amorphous InGaZnO4 of low density (4.75 g/cm³), O atom (bonded to 2 In and 1 Ga at 1.82 to 2.15 Å), defect-free, quenched sample 4 / r2SCAN with semicore states (remark: such values missed their lab check; a learned potential made the glass) / quadrupole coupling C_Q of ¹⁷O 4.94 MHz
amorphous In-Ga-Zn oxide (In:Ga:Zn = 1:1:2), O atom (bonded to 2 Ga and 1 Zn; 3.21 Å from the defect) at an O vacancy holding one H (charge +1; as H on metal; the missing O was bonded to 1 In and 2 Zn; nearest metals Zn at 1.8 Å, Zn at 1.9 Å, In at 2.8 Å, Zn at 2.8 Å and Zn at 3.3 Å) / LAK on r2SCAN geometries (remark: such values missed their lab check; a learned potential made the glass) / quadrupole coupling C_Q of ¹⁷O 3.60 MHz
a-InZnO (In:Zn = 5:1), O atom (bonded to 3 In at 2.07 to 2.16 Å), melt-quench model no. 2, without defects / LAK on r2SCAN geometries (remark: such values missed their lab check; a learned potential made the glass) / quadrupole coupling C_Q of ¹⁷O 5.58 MHz
a-InGaZnO (In:Ga:Zn = 1:1:4), O atom (neighbours Ga at 1.83 Å (which has 3 O), Zn at 1.99 Å (5 O), Zn at 2.07 Å (4 O), Zn at 2.14 Å (5 O); 2.78 Å from the defect) at interstitial H (charge -1; as H on metal; nearest metals Ga at 1.6 Å, Zn at 2.6 Å, Zn at 2.9 Å, Zn at 3.0 Å and Zn at 3.0 Å) / DFT (r2SCAN) (remark: such values missed their lab check; a learned potential made the glass; usually not the lowest form at this charge) / quadrupole coupling C_Q of ¹⁷O -3.77 MHz / field-gradient asymmetry η 0.61
In₂O₃ with an amorphous structure, O atom (bonded to 4 In; 3.84 Å from the defect) at an O vacancy (charge +2; the missing O was bonded to 3 In; nearest metals In at 2.1 Å, In at 2.5 Å, In at 3.3 Å, In at 3.4 Å and In at 3.5 Å) / DFT (r2SCAN) (remark: such values missed their lab check; a learned potential made the glass; includes a lasting rearrangement of the glass) / quadrupole coupling C_Q of ¹⁷O -3.37 MHz / field-gradient asymmetry η 0.46
amorphous In-Ga-Zn oxide (In:Ga:Zn = 1:2:1), O atom (bonded to 2 In and 1 Ga; 2.60 Å from the defect) at an O vacancy holding one H (charge -1; as H on metal; the missing O was bonded to 1 In, 2 Ga and 1 Zn; nearest metals Ga at 1.6 Å, In at 1.8 Å, Ga at 2.1 Å, Zn at 2.6 Å and Zn at 3.6 Å) / LAK on r2SCAN geometries (remark: such values missed their lab check; a learned potential made the glass; metals trap two of the electrons, and in HSE06 such forms are almost never as stable as charge +1) / quadrupole coupling C_Q of ¹⁷O 4.86 MHz
a-InGaZnO (In:Ga:Zn = 3:2:1), O atom (bonded to 1 In, 1 Ga and 1 Zn; 3.26 Å from the defect) at interstitial H (charge -1; as H on metal; nearest metals Zn at 1.8 Å, In at 1.9 Å, Ga at 2.9 Å, Zn at 3.1 Å and In at 3.1 Å) / HSE06 on r2SCAN geometries (remark: such values missed their lab check; a learned potential made the glass; usually not the lowest form at this charge) / quadrupole coupling C_Q of ¹⁷O 5.61 MHz
amorphous In-Ga-Zn oxide (In:Ga:Zn = 1:4:1), O atom (bonded to 1 In and 2 Ga; 1.71 Å from the defect) at an O vacancy holding two H (charge +2; as one H on metal and a hydroxyl; the missing O was bonded to 3 Ga; nearest metals Ga at 1.8 Å, Ga at 2.4 Å, Ga at 2.8 Å, Ga at 2.9 Å and Ga at 3.1 Å) / LAK on r2SCAN geometries (remark: such values missed their lab check; a learned potential made the glass) / quadrupole coupling C_Q of ¹⁷O -5.33 MHz
a-InGaZnO (In:Ga:Zn = 2:1:2), O atom (bonded to 2 In, 1 Ga and 1 Zn; 2.60 Å from the defect) at an O vacancy holding one H (charge -1; as H on metal; the missing O was bonded to 2 In and 2 Zn; nearest metals Zn at 2.0 Å, In at 2.1 Å, In at 2.3 Å, Zn at 2.4 Å and Ga at 2.7 Å) / HSE06 on r2SCAN geometries (remark: such values missed their lab check; a learned potential made the glass; it may ionize in a larger cell; metals trap two of the electrons, and in HSE06 such forms are almost never as stable as charge +1) / quadrupole coupling C_Q of ¹⁷O -2.02 MHz
amorphous In-Ga-Zn oxide (In:Ga:Zn = 1:3:6), O atom (bonded to 1 In, 1 Ga and 1 Zn; 2.58 Å from the defect) at an O vacancy (charge 0; the missing O was bonded to 2 Ga and 1 Zn; nearest metals Ga at 1.3 Å, Ga at 1.3 Å, Zn at 3.0 Å, Zn at 3.0 Å and Zn at 3.5 Å) / LAK on r2SCAN geometries (remark: such values missed their lab check; a learned potential made the glass; includes a lasting rearrangement of the glass) / quadrupole coupling C_Q of ¹⁷O 4.20 MHz
Ga₂O₃ with an amorphous structure, O atom (bonded to 3 Ga; 2.76 Å from the defect) at an O vacancy holding one H (charge +1; as H on metal; the missing O was bonded to 3 Ga; nearest metals Ga at 1.7 Å, Ga at 1.9 Å, Ga at 2.1 Å, Ga at 3.3 Å and Ga at 3.4 Å) / HSE06 on r2SCAN geometries (remark: such values missed their lab check; a learned potential made the glass) / quadrupole coupling C_Q of ¹⁷O 6.05 MHz
a-InGaZnO (In:Ga:Zn = 4:2:3), O atom (bonded to 3 In; 2.69 Å from the defect) at interstitial H (charge -1; as a hydroxyl; nearest metals In at 2.6 Å, In at 2.8 Å, Zn at 2.8 Å, In at 2.9 Å and Zn at 3.0 Å) / LAK on r2SCAN geometries (remark: such values missed their lab check; a learned potential made the glass; it may ionize in a larger cell; metals trap two of the electrons, and in HSE06 such forms are almost never as stable as charge +1) / quadrupole coupling C_Q of ¹⁷O 4.69 MHz
amorphous In-Zn oxide (In:Zn = 1:3), O atom (bonded to 2 In and 2 Zn at 1.96 to 2.18 Å), defect-free, quenched sample 4 / LAK on r2SCAN geometries (remark: such values missed their lab check; a learned potential made the glass) / quadrupole coupling C_Q of ¹⁷O -2.76 MHz
amorphous In-Ga-Zn oxide (In:Ga:Zn = 3:1:2), O atom (bonded to 1 In, 1 Ga and 1 Zn; 3.32 Å from the defect) at an O vacancy holding one H (charge +1; as H on metal; the missing O was bonded to 3 In; nearest metals In at 2.0 Å, In at 2.3 Å, In at 2.5 Å, Zn at 3.6 Å and In at 3.7 Å) / LAK on r2SCAN geometries (remark: such values missed their lab check; a learned potential made the glass) / quadrupole coupling C_Q of ¹⁷O -4.58 MHz
amorphous In-Ga oxide (In:Ga = 1:1), O atom (bonded to 1 In and 2 Ga at 1.86 to 2.23 Å), defect-free, quenched sample 4 / HSE06 on r2SCAN geometries (remark: such values missed their lab check; a learned potential made the glass) / quadrupole coupling C_Q of ¹⁷O 5.91 MHz
amorphous In-Ga oxide (In:Ga = 3:1), O atom (bonded to 4 In; 3.29 Å from the defect) at interstitial H (charge +1; as a hydroxyl; nearest metals In at 2.5 Å, In at 2.6 Å, In at 2.8 Å, In at 2.9 Å and In at 2.9 Å) / DFT (r2SCAN) (remark: such values missed their lab check; a learned potential made the glass) / quadrupole coupling C_Q of ¹⁷O 3.28 MHz / field-gradient asymmetry η 0.31
a-InZnO (In:Zn = 1:2), O atom (bonded to 4 In at 2.11 to 2.27 Å), melt-quench model no. 2, without defects / LAK on r2SCAN geometries (remark: such values missed their lab check; a learned potential made the glass) / quadrupole coupling C_Q of ¹⁷O 2.07 MHz
a-InGaO (In:Ga = 2:1), O atom (bonded to 1 In and 2 Ga; 3.72 Å from the defect) at interstitial H (charge +1; as a hydroxyl; nearest metals Ga at 2.3 Å, Ga at 2.5 Å, In at 2.7 Å, In at 3.1 Å and In at 3.3 Å) / DFT (r2SCAN) (remark: such values missed their lab check; a learned potential made the glass; includes a lasting rearrangement of the glass) / quadrupole coupling C_Q of ¹⁷O 5.87 MHz / field-gradient asymmetry η 0.52
a-InGaZnO (In:Ga:Zn = 2:1:3), O atom (bonded to 1 In and 3 Zn; 3.14 Å from the defect) at interstitial H (charge -1; as H on metal; nearest metals In at 1.8 Å, In at 2.5 Å, In at 2.9 Å, In at 3.2 Å and Zn at 3.3 Å) / HSE06 on r2SCAN geometries (remark: such values missed their lab check; a learned potential made the glass; usually not the lowest form at this charge) / quadrupole coupling C_Q of ¹⁷O -2.70 MHz
a-InGaZnO (In:Ga:Zn = 2:2:1), O atom (bonded to 1 In and 2 Ga; 3.79 Å from the defect) at interstitial H (charge +1; as a hydroxyl; nearest metals Ga at 2.4 Å, In at 2.5 Å, Ga at 2.7 Å, Ga at 2.8 Å and In at 3.2 Å) / HSE06 on r2SCAN geometries (remark: such values missed their lab check; a learned potential made the glass) / quadrupole coupling C_Q of ¹⁷O 5.60 MHz
a-InGaZnO (In:Ga:Zn = 5:1:3), O atom (bonded to 2 In and 2 Zn at 1.95 to 2.17 Å), melt-quench model no. 2, without defects / LAK on r2SCAN geometries (remark: such values missed their lab check; a learned potential made the glass) / quadrupole coupling C_Q of ¹⁷O -1.74 MHz
a-InGaZnO (In:Ga:Zn = 2:1:1), O atom (bonded to 1 In, 1 Ga and 2 Zn at 1.81 to 2.55 Å), melt-quench model no. 5, without defects / DFT (r2SCAN) (remark: such values missed their lab check; a learned potential made the glass) / quadrupole coupling C_Q of ¹⁷O -4.58 MHz / field-gradient asymmetry η 0.79
amorphous In-Ga-Zn oxide (In:Ga:Zn = 2:3:1), O atom (bonded to 2 In and 1 Ga at 1.87 to 2.21 Å), defect-free, quenched sample 2 / HSE06 on r2SCAN geometries (remark: such values missed their lab check; a learned potential made the glass) / quadrupole coupling C_Q of ¹⁷O 4.16 MHz
amorphous Ga-Zn oxide (Ga:Zn = 2:1), O atom (bonded to 3 Ga; 2.60 Å from the defect) at an O vacancy holding one H (charge -1; as H on metal; the missing O was bonded to 2 Ga and 2 Zn; nearest metals Ga at 1.1 Å, Ga at 1.7 Å, Zn at 2.5 Å, Ga at 3.2 Å and Zn at 3.4 Å) / HSE06 on r2SCAN geometries (remark: such values missed their lab check; a learned potential made the glass; metals trap two of the electrons, and in HSE06 such forms are almost never as stable as charge +1; includes a lasting rearrangement of the glass) / quadrupole coupling C_Q of ¹⁷O 5.63 MHz